DFT results

## Ca3Bi2Sb (space group P63/mcm)
MACE-MPA-0 (machine-learned potential) results
frequency of the lowest Γ-point optical mode (negative values denote imaginary frequencies): 16.11 cm⁻¹

## TaAuAl (space group #129)
PET-OMat-S (machine-learned potential) results
frequency of the lowest Γ-point optical mode (negative values denote imaginary frequencies): 59.16 cm⁻¹

## MgYPd$_4$Sn$_2$ (space group #166)
MACE-MPA-0 (machine-learned potential) results
frequency of the lowest Γ-point optical mode (negative values denote imaginary frequencies): 57.43 cm⁻¹

## NbRu$_6$Al$_5$ (space group #71)
MACE-MPA-0 (machine-learned potential) results
frequency of the lowest Γ-point optical mode (negative values denote imaginary frequencies): 116.1 cm⁻¹

## NiAu$_2$Sn$_4$ (space group #12)
PET-OMat-S (machine-learned potential) results
frequency of the lowest Γ-point optical mode (negative values denote imaginary frequencies): 36.41 cm⁻¹

## TiSiNbGe3 (space group C2)
GGA-PBEsol results
frequency of the lowest Γ-point optical mode (negative values denote imaginary frequencies): 111.5 cm⁻¹

## Rh3NiGa2 (space group P-3m1)
MACE-MPA-0 (machine-learned potential) results
frequency of the lowest Γ-point optical mode (negative values denote imaginary frequencies): 112.3 cm⁻¹

## CdSn$_2$I$_6$ (space group #12)
PET-OMAD-S+D3(BJ) (machine-learned potential) results
frequency of the lowest Γ-point optical mode (negative values denote imaginary frequencies): 15.29 cm⁻¹

## ScAuAg (space group #129)
GGA-PBEsol results
frequency of the lowest Γ-point optical mode (negative values denote imaginary frequencies): 77.91 cm⁻¹

## Pt$_6$Cu$_5$Al (space group #65)
MACE-MPA-0 (machine-learned potential) results
frequency of the lowest Γ-point optical mode (negative values denote imaginary frequencies): 73.40 cm⁻¹

## Ir$_2$CoZn (space group #99)
GGA-PBEsol results
frequency of the lowest Γ-point optical mode (negative values denote imaginary frequencies): 127.5 cm⁻¹

## Ti2GeN (space group R-3m)
GGA-PBEsol results
frequency of the lowest Γ-point optical mode (negative values denote imaginary frequencies): 123.3 cm⁻¹

## MoRu$_4$Al$_3$ (space group #139)
MACE-MPA-0 (machine-learned potential) results
frequency of the lowest Γ-point optical mode (negative values denote imaginary frequencies): 138.8 cm⁻¹

## TaTcIrAl (space group #216)
GGA-PBEsol results
frequency of the lowest Γ-point optical mode (negative values denote imaginary frequencies): 159.6 cm⁻¹

## Ga$_8$Te$_3$Se$_5$ (space group #8)
PET-OMAD-S+D3(BJ) (machine-learned potential) results
frequency of the lowest Γ-point optical mode (negative values denote imaginary frequencies): 39.62 cm⁻¹

## Ti$_3$WRu$_4$ (space group #166)
GGA-PBEsol results
frequency of the lowest Γ-point optical mode (negative values denote imaginary frequencies): 90.64 cm⁻¹

## CaCu2GeSe4 (space group I-42m)
PET-MAD-S 1.6 (machine-learned potential) results
frequency of the lowest Γ-point optical mode (negative values denote imaginary frequencies): 45.97 cm⁻¹

## BaGa$_3$ (space group #194)
PET-OMat-S (machine-learned potential) results
frequency of the lowest Γ-point optical mode (negative values denote imaginary frequencies): 33.80 cm⁻¹

## FrK$_2$CrO$_4$ (space group #121)
GGA-PBEsol results
frequency of the lowest Γ-point optical mode (negative values denote imaginary frequencies): 58.94 cm⁻¹

## PbGe$_2$Br$_6$ (space group #12)
rVV10 results
frequency of the lowest Γ-point optical mode (negative values denote imaginary frequencies): 15.44 cm⁻¹

## YSc$_2$Hf$_3$N$_6$ (space group #12)
PET-MAD-S 1.6 (machine-learned potential) results
frequency of the lowest Γ-point optical mode (negative values denote imaginary frequencies): 134.7 cm⁻¹

## BaCaNi$_4$Ge$_2$ (space group #187)
GGA-PBEsol results
frequency of the lowest Γ-point optical mode (negative values denote imaginary frequencies): 39.88 cm⁻¹

## La$_3$Co$_2$Si$_2$N$_3$ (space group #139)
GGA-PBEsol results
frequency of the lowest Γ-point optical mode (negative values denote imaginary frequencies): 87.21 cm⁻¹

## Ti$_5$NbZn$_6$ (space group #71)
r2SCAN meta-GGA results
remark: doubtful
frequency of the lowest Γ-point optical mode (negative values denote imaginary frequencies): 109.9 cm⁻¹

## Pb4SSe3 (space group P21/m)
GGA-PBEsol results
frequency of the lowest Γ-point optical mode (negative values denote imaginary frequencies): 27.52 cm⁻¹

## ScAgTe2O8 (space group Cmmm)
GGA-PBEsol results
frequency of the lowest Γ-point optical mode (negative values denote imaginary frequencies): 80.83 cm⁻¹

## ZrTiSi (space group #129)
GGA-PBEsol results
frequency of the lowest Γ-point optical mode (negative values denote imaginary frequencies): 144.2 cm⁻¹

## MnFe$_5$Ni$_6$ (space group #12)
GGA-PBEsol results
frequency of the lowest Γ-point optical mode (negative values denote imaginary frequencies): 129.9 cm⁻¹

## Co$_3$Pt$_4$Ni$_2$ (space group #12)
MACE-MPA-0 (machine-learned potential) results
frequency of the lowest Γ-point optical mode (negative values denote imaginary frequencies): 81.64 cm⁻¹

## BaMg3Ga2 (space group C2/m)
GGA-PBEsol results
frequency of the lowest Γ-point optical mode (negative values denote imaginary frequencies): 65.00 cm⁻¹

## CdSn$_5$Se$_6$ (space group #12)
GGA-PBEsol results
frequency of the lowest Γ-point optical mode (negative values denote imaginary frequencies): 41.14 cm⁻¹

## Ti$_2$MoCu (space group #123)
EAM (force field) results
remark: doubtful: it relaxed to a cell whose proportions differ from the given one's by over 8%
frequency of the lowest Γ-point optical mode (negative values denote imaginary frequencies): 146.6 cm⁻¹